Simulation summary

one cadmium atom on free-standing graphene with a six-atom hole (one ring) whose 6 rim atoms are replaced by nitrogen | RPBE on r2SCAN+rVV10 geometries (remark: the same calculation in r2SCAN+rVV10 missed its lab check) | E_sheet + E_free atom − E_sheet+atom at the most stable site: 0.90 eV | most favourable site energy, adatom on the perfect sheet taken as zero: -1.02 eV
interstitial C near the interface of SiO₂ on the polar faces of 4H-SiC, 0.5 Å into the 4H-SiC from interface 1, the Si face, (0001), of 4H-SiC against SiO2, bonded to 2 C + 1 Si at charge +2, bonded to 1 C + 3 Si at charge -2 | HSE06 (remark: one site in one model; a lower state of another sort isn't counted; its depth differs with its charge; this method missed its lab check) | U_eff = E(q+1) + E(q−1) − 2E(q) at q = -1: 0.85 eV
gaseous SiH2Cl, name: chlorosilyl radical | ωB97X-D3(BJ) | harmonic vibrational frequency of mode 1 of 6 (ascending order): 560 1/cm | harmonic vibrational frequency of mode 2 of 6 (ascending order): 660 1/cm | harmonic vibrational frequency of mode 3 of 6 (ascending order): 742 1/cm | harmonic vibrational frequency of mode 4 of 6 (ascending order): 930 1/cm | harmonic vibrational frequency of mode 5 of 6 (ascending order): 2221 1/cm | harmonic vibrational frequency of mode 6 of 6 (ascending order): 2252 1/cm
NaCu4S4 (P-3m1), r2SCAN structure | LAK + Boltzmann transport with a constant relaxation time (remark: the same calculation in r2SCAN missed its lab check on Hall coefficients for a constant mean free path; so anisotropic that a polycrystal's value can lie far from the mean; numerically unsure, as it hardly conducts in one direction) | ordinary RH at 295 K (H ∥ a, low-field limit, negative if electron-like): 10.9 ×10⁻¹⁰ m³/C | initial slope dρ_H/dB of the ordinary Hall resistivity at 295 K for B ∥ c (negative if electron-like): 10.5 ×10⁻¹⁰ m³/C | ordinary Hall coefficient R0 in the weak-field limit at 295 K, averaged over directions (negative for electron-like carriers): 10.8 ×10⁻¹⁰ m³/C
W (Im3̄m, cubic), in biaxial tension in (100), equal strains in the plane, free along its normal | r²SCAN | length of the most stretched W–W bond at 9% biaxial strain: 3.452 Å | length of the most stretched W–W bond at 9.5% biaxial strain: 3.468 Å | length of the most stretched W–W bond at 10% biaxial strain: 3.484 Å
Te-doped 3C-SiC (F-43m) with 6.25% of the C sites substituted (3.0×10²¹ cm⁻³), periodic array of neutral dopants, at the undoped r2SCAN lattice, no spin-orbit coupling | LAK on r2SCAN geometries (remark: not checked against measurements) | unfolded spectral weight at the Fermi level: 64 % | proportion of the band's wavefunction weight on Te sites at E = EF: 7.8 % | site-projected band weight at the Fermi surface (replaced atom, before doping): 1.3 %
a shorted capacitor of tetragonal (P4mm) BaTiO3 (001) between TiC(001) electrodes, 16 cation planes thick, ending in TiO2 below and BaO above, rock-salt TiC strained to fit the film, abrupt single-domain model, polarized away from the top interface | r2SCAN+rVV10 (remark: not checked against measurements) | avg. out-of-plane polar cation–anion offset (bulk): 0.14 Å
zincblende ZnTe, P substituting for Zn, with the pure elements as reservoirs | rev-vdW-DF2 with HSE06 band edges (remark: not checked against measurements) | energy of defect formation with the Fermi level at the gap centre: 2.98 eV | stable charge state q at midgap EF: 1 e